compound  symmetry  case  method  remark  result
ZnCdSSe  P3m1  Al_Zn (site 3 of 3), 1 of 9 replaced  MACE-MPA-0 (machine-learned potential)  -  substitution energy E_sub 0.0 eV
AlGaIn2Sb4(11-20) surface  P3m1  8.9 Å thick film  DFT-LDA  -  E_vac − E_VBM 4.9 eV
ZrGeSi(010) surface  Fdd2  4.6 Å thick film  optB88-vdW  -  electron work function 3.8 eV
half-Heusler NiLuSb  -  Sc_Lu, 1 of 8 replaced  optB88-vdW  doubtful: it includes the strain energy of another functional's geometry  substitution energy E_sub -0.1 eV